Simulation summary

## InAuTe2 (R3m)
DFT (PBE) results
formation energy: -0.2 eV/atom